Computed values

* vacuum-separated ZrO₂ (100) slab containing 6 cation planes and constructed from the nonpolar orthorhombic structure (space group Pbcn), indexed on a 5.0 × 5.6 × 5.2 Å cell, with 1 × (O replaced by NH) on each face per 29 Å² cell: r²SCAN+rVV10 (remark: not checked against measurements; the Pbcn crystal isn't quite a minimum; it may have no barrier to the lower form; only metastable) in-plane polar displacement of cations relative to anions at the film centre (magnitude) 0.144 Å, magnitude of the relative cation–anion displacement along the surface normal in the middle of the slab 0.000 Å
* monoclinic HfO2 [P21/c], Ba on Hf's site next to N on O's site, charge +2, spin 1/2, on the O site with 3 Hf at a mean 2.08 Å, about C1 symmetry, nucleus: Ba with 9 O at 2.32 to 3.16 Å and 1 N at 2.85 Å, part of the defect, 2.85 Å from the atom with the most spin: r²SCAN on HSE06 geometries (remark: the isotropic part lacks core polarization) isotropic ¹³⁷Ba hyperfine coupling a 15.3 MHz, anisotropic ¹³⁷Ba hyperfine parameter b (A∥ = a + 2b) 2.21 MHz
* orthorhombic Hf₀.₅Zr₀.₅O₂(100) film on an amorphous SiO₂ substrate, O vacancy (charge 0; 4.5 Å into the orthorhombic Hf0.5Zr0.5O2 from the interface; nearest its centre are Zr at 2.0 Å, Hf at 2.1 Å and Zr at 2.2 Å) in a stack: PBEsol on HSE06 geometries (remark: atoms' shifts narrowly missed their lab check; one small model of the interface; the alloy is an ordered stand-in) defect-induced O 1s XPS binding energy shift in the initial-state approximation, averaged over 2 atoms located 3.4 Å from the center of the defect 0.01 eV
* a-In–Ga–Zn–O with cation ratio In:Ga:Zn = 1:3:2, In atom (with a share of the trapped electrons; neighbours O at 2.07, 2.19 and 2.20 Å; nearest metal Ga at 2.54 Å; 2.72 Å from the defect) at interstitial H (charge -1; as a hydroxyl; nearest metals Ga at 2.4 Å, Ga at 2.7 Å, Ga at 2.7 Å, In at 2.7 Å and In at 2.8 Å): LAK on r²SCAN geometries (remark: such values missed their lab check, which had only other elements; a learned potential made the glass; metals trap two of the electrons, and in HSE06 such forms are almost never as stable as charge +1) indium-115 quadrupolar coupling C_Q -461 MHz, quadrupolar asymmetry 0.05
* reaction Ti(cyclo[CCHCHCHCHCH])(C6H6)* → Ti(C6H6)* + cyclo[CCHCHCHCHCH]* on Si/Ti-terminated C54-TiSi2(131) (axes a < b < c): rev-vdW-DF2 (remark: this method missed its lab check) E_TS − E_IS, with the adsorbed reactant as initial state 0.76 eV
* Al/ML-WSe₂ (single adatom) at 1.5% biaxial tension: rev-vdW-DF2 (remark: the same calculation in r2SCAN+rVV10 missed its lab check on barriers; the program warned about an electronic state) ΔE_hop, easy direction 0.175 eV
* CH₂ on Si-terminated CoSi₂(111) with 5.4 N atoms per nm² preadsorbed, 1.12 nm² cell: rev-vdW-DF2 (remark: this method missed its lab check on clean surfaces; the surface itself rearranges; the layer rearranges into a lower form than its reference; may include a further rebuilding of the surface; the layer is metastable) formation energy relative to CH₄(g) and H₂(g) 0.78 eV, ΔΔE_ads vs. clean surface (positive = weaker binding) -0.01 eV
* platinum dialuminide [Fm3̄m, cubic], Al randomly substituted for Pt, 5.8 per 100 lattice sites, or 17% of the Pt sites: GGA-PBEsol typical nearest-neighbour Pt–Pt separation 4.17 Å, typical interatomic distance from platinum to the closest aluminum atom 2.52 Å, typical nearest-neighbour Al–Al separation 2.68 Å
* bare anatase TiO2(101), C atom (bonded to 2 H, C and Ga; one of 3 alike) of intact adsorbed GaEt3, coverage 0.86 per nm²: r²SCAN on r²SCAN+rVV10 geometries Bader charge on C in the ground state -0.32 e, Bader charge on core-ionised C, counting the hole's positive charge -1.19 e, screening electrons gained by the adsorbate with the core hole (Bader count, which overstates charge transfer) 0.13, peak-to-peak variation of the initial-state carbon 1s shift among like atoms 0.39 eV
* Ge_2Si≡Ge• near SiO₂ on relaxed Si₀.₂₅Ge₀.₇₅(001), 0.5 Å into the Si0.25Ge0.75 from interface 2, total charge 0, reaction: Ge• + HCl → Ge-Cl + H: HISS (remark: one path at one site in one model; a route with other bond changes is lower; not checked against measurements) transition-state energy relative to the isolated neutral dangling bond and gas-phase HCl 1.39 eV
* 3C-SiC [F-43m], Sn on C's site, charge +3, 3 unpaired electrons, no free-carrier scattering: PBEsol (partly with r²SCAN force constants) + T-matrix and Boltzmann transport (remark: the same calculation in r2SCAN missed its lab check on dopants that give free carriers; the defect's scattering is probably a little low; leaves out scattering by the defect's spin or reorientation; may not be converged in the phonon mesh; from a small supercell, whose images affect the defect strongly) defect concentration at which κ_latt(300 K) is 10% below its defect-free value 2.7e+18 per cm³, defect concentration at which κ_latt(300 K) is 50% below its defect-free value 4.1e+19 per cm³
* ZnEt2 adsorbed on GaN(0001), with H on three in four of the top Ga atoms, coverage 0.95 per nm², intact: ωB97M-V//r²SCAN+rVV10 (remark: not checked against measurements; partly dissociated, with a bond stretched by over 18%; the slab has an unscreened polarization field; at best metastable, as a reacted form is lower in r2SCAN+rVV10; a bond of the surface opens) E_ads (negative for stable adsorption) -1.63 eV
* the reaction (CH3)2NNH2* → N(CH3)2* + NH2* on Ru(0001) precovered with 9.8 CO per nm², 1.02 nm² cell: r²SCAN+rVV10//rev-vdW-DF2 (remark: the same calculation in rev-vdW-DF2 missed its lab check on clean surfaces' barriers; the layer rearranges into a higher form than its reference, and a lower one may exist) E_TS − E_IS, with the adsorbed reactant as initial state 1.17 eV, change in transition-state energy from the clean surface, with both energies relative to the gas 1.02 eV
* β-Ga2O3 [C2/m], In on Ga's site next to interstitial Ga, in its lowest form at each charge: r²SCAN (remark: not checked against measurements) relaxation volume (charge state +3, electron reservoir at the VBM) 18.8 Å^3, Ω_rel for q = +3 with E_F at the conduction-band minimum 40.4 Å^3, linear strain dependence of the formation energy under in-plane biaxial tension on (001), defect charge +3, Fermi level pinned at the valence band edge -177 meV/%, first derivative of the defect formation energy with respect to tensile strain, [100] uniaxial stress, q = +3, Fermi level pinned at the top of the valence band -71 meV/%
* bare hexagonal La2O3(0001), S atom (in SH; bonded to H, and to 3 La of the surface) of reacted H2S (split into SH (on La) and H (on O)), coverage 0.83 per nm²: r²SCAN+rVV10 (remark: other products may be lower) internuclear distance of the sulfur-hydrogen bond 1.35 Å, closest S–La contact distance to the surface 3.09 Å, longest adsorbate–surface S–La bond 3.16 Å, vertical distance above the highest heavy atom of the adsorbate-free surface 1.6 Å
* substitutional Au_Si near the interface of SiO₂ with an Si(001) substrate, 3.6 Å into the Si from interface 1: HISS (remark: one site in one model; one charge is only metastable) defect level (-1/-2) above E_V of silicon 1.59 eV
* aluminum nitride, nearest-neighbor B_Al–B_Al pair, charge -1, spin 1/2, about C1 symmetry, nucleus: Al with 4 N at 1.88 to 1.93 Å, 2.47 Å from the atom with the most spin: HSE06 (remark: this charge is never the stable one; the isotropic part lacks core polarization) ²⁷Al Fermi contact coupling A_iso -10.7 MHz, axial part b of the aluminum-27 hyperfine interaction (A∥ = A_iso + 2b) 5.85 MHz
* gaseous GeOBr2, name: dibromooxogermanium: binary-encounter-Bethe (BEB) theory on G0W0 levels//ωB97X-D3(BJ) (remark: not checked against measurements) total ionization cross section at an incident electron energy of 100 eV 12.0 Å², total ionization cross section at an incident electron energy of 200 eV 9.24 Å², total ionization cross section at an incident electron energy of 500 eV 5.30 Å², total ionization cross section at an incident electron energy of 1000 eV 3.18 Å²
* Br adsorbed on clean GaAs(110), coverage 3.0 nm⁻², 1.35 nm² cell: r²SCAN+rVV10 (remark: a rebuilt layer, which a real surface needn't reach) mean atoms-in-molecules (AIM) charge by Bader partitioning for added Br with Ga coordination number 1 -0.53 e, average Br–Ga bond length of added Br bonded to 1 Ga 2.313 Å
* protonolysis reaction YCl₃ + HN(CH₃)₂ → Y(N(CH₃)₂)Cl₂ + HCl in the gas phase: collision-limit rate theory on ωB97M-V//ωB97X-D3(BJ) (remark: this method missed its lab check on rates; no saddle was found, and the real rate may be far lower; the pair may be trapped as a complex) log10 rate constant (upper bound, cm3 molecule-1 s-1, 100 °C, high-P limit) -25.3, log10 rate constant (upper bound, cm3 molecule-1 s-1, 200 °C, high-P limit) -22.1, log10 rate constant (upper bound, cm3 molecule-1 s-1, 300 °C, high-P limit) -20.0, log10 rate constant (upper bound, cm3 molecule-1 s-1, 400 °C, high-P limit) -18.5
* tantalum [Im3̄m, cubic], freestanding [111]-oriented nanowire, 1.97 nm in diameter,, 48 atoms per repeat: PBEsol on rescaled r²SCAN geometries (remark: not checked against measurements) E − E_bulk per atom at 0 K 0.619 eV/atom, energy relative to bulk, normalised to the nominal surface area (T = 0 K) 2.73 J/m²
* S adsorbed on clean TiN(100), coverage 5.6 nm⁻², reaction S(g) → S(surface), 0.71 nm² cell: r²SCAN+rVV10 (remark: not checked against measurements; a rebuilt layer, which a real surface needn't reach) average ΔE of reaction over the coverage range from zero to the present coverage -3.93 eV
* amorphous In-Ga-Zn oxide (In:Ga:Zn = 3:1:1), O atom (neighbours In at 2.15 Å (which has 6 O), In at 2.15 Å (5 O), In at 2.21 Å (6 O), In at 2.38 Å (4 O); 3.65 Å from the defect) at an O vacancy holding one H (charge 0; as H on metal; the missing O was bonded to 2 In and 2 Zn; nearest metals Zn at 1.9 Å, In at 2.3 Å, In at 2.3 Å, Zn at 2.5 Å and Zn at 3.1 Å): r²SCAN (remark: a learned potential made the glass; it may ionize in a larger cell; this form is never the stable one in HSE06) atomic s spin population ρ_s in the PAW sphere 0.005 electrons, p-projected spin density integrated over the atomic PAW sphere 0.025 electrons
* wurtzite beryllium oxide, Sr_Be defect: r²SCAN with HSE06 band edges (remark: the carriers may be the host's own; the host's gap may be too narrow; the carriers probably lie mostly on the host's atoms) E(0/2-) - E_VBM 9.05 eV, E_CBM - E(0/2-) 0.51 eV
* an O vacancy holding one H in amorphous In-Ga-Sn oxide (In:Ga:Sn = 1:1:1): HISS (remark: a learned potential made the glass; not checked against measurements) standard deviation over sites of the reaction energy per H for filling the vacancy from H₂ gas, charge state 0 empty and +1 filled, Fermi level at the CBM 0.64 eV, standard deviation over sites of the reaction energy per H for filling the vacancy from H₂ gas, charge state +2 empty and +1 filled, Fermi level at the CBM 0.31 eV
* S substituting for Cu at the Σ5 (310)[001] symmetric tilt grain boundary in θ-CuAl2, 2.2 solute atoms per nm²: r²SCAN (remark: may include another fault beside the boundary; the solute changed the boundary's structure) closest S-Al approach 2.31 Å, closest S-Cu approach 2.32 Å, QTAIM (Bader) atomic charge of the S solute -1.84 e, GB expansion along the plane normal, referenced to the clean GB 0.12 Å
* (110) face of silicon with every top atom singly terminated by hydrogen and a subsequent HCl loading of 2.4 nm⁻², recoil ejection of Cl from the surface, kick along the outward normal to the Cl atom, which has 1 Cl-Si bond to the surface and lies 1.01 Å below the highest atom, 1.25 nm² cell at 0 K: r²SCAN molecular dynamics (remark: this method missed its lab check on differences between elements' cohesive energies) recoil ejection threshold 9.07 eV, threshold recoil energy divided by the unrelaxed removal energy 1.99
* single interstitial Co atom in a-Zn₂SiO₄, mean over cells' lowest sites: r²SCAN (remark: not checked against measurements; a learned potential made the glass; charge or spin leaves the guest in some cells; inside a band) E(0/-) - E_VBM 3.21 eV
* clean Au(111), Cl atom (in ClMoO2; bonded to Mo) of the adsorbed product of the step MoO2Cl2 → MoO2Cl* + Cl*, coverage 0.86 per nm²: RPBE ΔSCF on r²SCAN+rVV10 geometries (remark: not checked against measurements; the real surface's full reconstruction is left out; the product may have lower forms) BE(Cl 2p3/2) + Φ(adsorbate-free surface) − BE(Cl 2p3/2, Cl bonded to Mo in MoO₂Cl₂ gas) -3.13 eV
* one additional Ag atom in an sp²-bonded amorphous BN network, mean over cells' lowest sites: r²SCAN+rVV10 on r²SCAN geometries (remark: not checked against measurements; the glass is a bond-switching model; the guest binds to a flaw of the glass in some cells; charge or spin leaves the guest in some cells; a charge between them is left out, as it didn't stay on the guest) E(+/-) - E_VBM 1.69 eV
* (110) surface of CuCl, ligand transfer Cl* + BBr3 → Br* + BClBr2, which hands Br to a top Cu atom (originally bonded to 3 Cl), 1.60 nm² cell: ωB97M-V//r²SCAN+rVV10 (remark: not checked against measurements; includes a rearrangement after desorption; the ligand ends on another atom; the whole slab distorted, so it may not be the real surface) reaction energy of the product desorption step -0.36 eV
* the aqueous equilibrium [Rh(H2O)6]³⁺ + C2H8N2 ⇌ [Rh(C2H8N2)(H2O)4]³⁺ + 2 H2O, ligand, in any protonation state: ethylenediamine: r²SCAN-D4/SMD//B3LYP-D4 with 12 explicit outer waters (remark: the same calculation in ωB97M-V/SMD missed its lab check; the method's mean absolute error on like measurements is 2.9 log units; a structure keeps a stray imaginary mode) log10 K_assoc at T = 25 °C 26.4